Task: estimate the rev-vdW-DF2 result for trigonal In4NI [No. 156].
Answer: ΔH_f 0.05 eV atom⁻¹